Calculated properties

Cs2 O1 (R-3m)
functional: GGA-PBE
orientationally averaged effective hole mass (harmonic average): 3.761 m₀

Cd1 Mg3 O4 (P3m1), [0001]–[11-20] shear strain: +5.4%
functional: PBEsol+D3
orientationally averaged effective hole mass (harmonic average): 1.114 m₀

La2 S1 Se2 (P-6m2)
functional: DFT-LDA
orientationally averaged effective hole mass (harmonic average): 0.410 m₀
G$_{H}$: 10.08 GPa
VRH Young's modulus: 28.51 GPa
c$_{11}$: 79.58 GPa
c$_{12}$: 73.80 GPa

Pb1 S6 Zn5 (P3m1)
functional: revPBE
orientationally averaged effective hole mass (harmonic average): 0.566 m₀

rhombohedral Al4C3 (R-3m)
functional: GGA-PBE
orientationally averaged effective hole mass (harmonic average): 0.720 m₀

PbAl2HfO6 (Imm2)
functional: WC
orientationally averaged effective hole mass (harmonic average): 1.272 m₀

Ga4Al2P5Sb (Cm), +1.6% biaxial strain in the (010) plane, other dimensions held
functional: GGA-PBEsol
orientationally averaged effective hole mass (harmonic average): 0.184 m₀
elastic strain energy: 6.026 meV/atom
avg. in-plane stress (+ = tension): 2.853 GPa

Ba3 O5 Ti1 (I4/mcm), ε$_{biax}$ = +0.5% in the (110) plane
functional: GGA-PBE
remark: doubtful
orientationally averaged effective hole mass (harmonic average): 1.312 m₀

In1 Se1, sheet
functional: GGA-PBE
orientationally averaged effective hole mass (harmonic average): 3.425 m₀

Rb3As5O9 (P31m)
functional: GGA-PBE
remark: doubtful
orientationally averaged effective hole mass (harmonic average): 2.050 m₀

InScN2 (Pna21)
functional: GGA-PBEsol
remark: doubtful
orientationally averaged effective hole mass (harmonic average): 2.463 m₀

Al1 La2 Lu1 O6 (Pm)
functional: GGA-PBE
remark: doubtful
orientationally averaged effective hole mass (harmonic average): 2.646 m₀